DFT results

Task: estimate the PBE+D3(BJ) result for TaZrS4 (space group P-6m2) (using the TaMoS4 cell parameters).
Answer: density of states within about 0.2 eV of the Fermi level 0.414 states/eV per atom

Task: estimate the GGA-PBEsol result for Ga2AlP3 (space group Cm).
Answer: volume 20.2 Å³ per atom

Q: What does PET-OMat-S (machine-learned potential) give for Pt3IrAl4 (space group R3)?
A: The bulk modulus is 190 GPa.

Q: What does GGA-PBE give for Fe7Co (space group P2/m) ((100)-plane biaxial strain: +1.6%)?
A: The volume is 11.7 Å³ per atom.

Q: What does PET-MAD-S 1.6 (machine-learned potential) give for Pb2SnMg2S5 (space group R3m)?
A: The shear modulus (Hill average) is 34.12 GPa, the Young's modulus (Hill average) is 86.47 GPa, the elastic constant C11 is 97.70 GPa, the elastic constant C12 is 37.71 GPa, the elastic constant C13 is 44.64 GPa and the elastic constant C33 is 109.5 GPa.

Q: What does GGA-PBE give for InAlPAs (space group P3m1) (remark: without LO-TO splitting)?
A: The top optical phonon is 362 cm⁻¹.

Q: What does PBEsol+D3(BJ) give for NaAuC2N2 (space group R-3) ((0001)-plane biaxial strain: +1%)?
A: The calculated smallest direct gap is 1.430 eV.

Task: estimate the LDA result for W3MoS4Se4 (space group Pm) (+0.75% uniaxial strain along [010]).
Answer: calculated band gap 0.66 eV

Task: estimate the WC result for an isolated sheet of SnZrS2Te2 (in-plane εxx = εyy = +1.5%) (remark: doubtful).
Answer: work function 5.10 eV

Task: estimate the MACE-MPA-0 (machine-learned potential) result for InAuO (space group P4_222).
Answer: energy of formation -0.32 eV per atom

Q: What does GGA-PBE give for TaVMoC2 (space group R3m)?
A: The volume is 11.6 Å³ per atom.

Q: What does PET-OMat-S (machine-learned potential) give for Mn2Pd3Ni3 (space group P4mm) (remark: without LO-TO splitting)?
A: The top optical phonon is 254 cm⁻¹.

Task: estimate the GGA-PBEsol result for Co3NiCu3In (space group P-6m2).
Answer: net moment 0.62 μB per atom

Q: What does r2SCAN+rVV10 give for ZnSn5O6 (space group Cm)?
A: The calculated smallest direct gap is 1.433 eV.

Q: What does GGA-PBEsol give for zinc blende hafnium carbide?
A: The density is 10.06 g/cm³, the mean distance to the nearest neighbour is 2.169 Å, the lattice constant a is 5.010 Å and the mean distance from the Hf site to its 4 nearest neighbours is 2.169 Å.
Measurements on HfC (Fm-3m) find a density of 12.7 g/cm³ (ceramic, 298 K).

Q: What does r²SCAN give for CdSc2Te4 (space group I-4)?
A: The calculated band gap is 1.74 eV.

Task: estimate the r²SCAN result for a sheet of Ga2SeS (remark: doubtful).
Answer: electron affinity 3.72 eV

Q: What does r²SCAN give for Li5PS4Cl2 (space group Amm2) ((001)-plane biaxial strain: -0.5%)?
A: The longest distance from S to its first shell of neighbours is 2.049 Å and the strain normal to the (001) plane is 0.379 %.

Task: estimate the PET-MAD-S 1.6 (machine-learned potential) result for YVCu2Si4 (space group P4mm).
Answer: shear modulus (Hill average) 71.12 GPa, Young's modulus (Hill average) 177.3 GPa, elastic constant C11 178.8 GPa, elastic constant C12 85.48 GPa, elastic constant C13 84.62 GPa and elastic constant C33 182.5 GPa

Task: estimate the HSE result for an isolated sheet of LiBiCl4.
Answer: ionization potential 8.09 eV

Q: What does r²SCAN give for InGaO3 (space group R3c) (+3% uniaxial strain along [0001])?
A: The lowest optical phonon at the zone centre (negative if imaginary) is 134.0 cm⁻¹.

Q: What does rev-vdW-DF2 give for NbWTe4 (space group P-6m2) (+2.4% [1-100] uniaxial strain)?
A: The mean transverse strain is -0.598 %.

Task: estimate the PBE+D3(BJ) result for TaWS4 (space group P-6m2) (-1% biaxial strain in the (0001) plane).
Answer: lattice constant a 3.195 Å, lattice constant c 12.06 Å, density 7.678 g/cm³, mean distance to the nearest neighbour 2.429 Å, shortest distance from W to its first shell of neighbours 2.415 Å and longest distance from W to its first shell of neighbours 2.415 Å

Task: estimate the GGA-PBE result for TmNi4Al8 (space group I4/mmm).
Answer: lattice constant a 8.564 Å and lattice constant c 5.081 Å

Task: estimate the LDA result for MnFePt6 (space group P4/mmm) (on the lattice of MnFeNi6).
Answer: net moment 0.00 μB per atom

Task: estimate the GGA-PBEsol result for ordered Ta0.5Nb0.5O2 (space group P-42_1m) (strained +0.75% in shear between [001] and [100]).
Answer: density of states within about 0.4 eV of the Fermi level 0.457 states/eV per atom

Q: What does PET-OMAD-S (machine-learned potential) give for ordered Zr0.2Hf0.8N (space group Immm)?
A: The bulk modulus is 261 GPa.

Task: estimate the r²SCAN result for InGa2Sb3 (space group P3m1) (1.5 GPa) (remark: doubtful: the gap is so narrow that the bands may be crossed or inverted).
Answer: calculated band gap 0.09 eV

Task: estimate the GGA-PBEsol result for Ta2NbAl9 (space group C2/m).
Answer: density of states within about 0.4 eV of the Fermi level 0.169 states/eV per atom

Q: What does GFN1-xTB (tight binding) give for NbW3S8 (space group Pmm2) (-2.4% [001] uniaxial strain)?
A: The density of states within about 0.4 eV of the Fermi level is 0.308 states/eV per atom, the energy relative to the unstrained cell is 5.211 meV/atom and the uniaxial stress, positive in tension is -4.236 GPa.

Task: estimate the r²SCAN result for CoZnO2 (space group P3m1) ((0001)-plane biaxial strain: -3%) (remark: not the ground state).
Answer: largest spin moment on one atom 2.572 μB

Q: What does r²SCAN give for a sheet of MoTe2 (+1.6% uniaxial strain in its plane, at right angles to a shortest lattice vector)?
A: The energy relative to the unstrained cell is 2.102 meV/atom and the uniaxial stress, positive in tension is 1.260 N/m.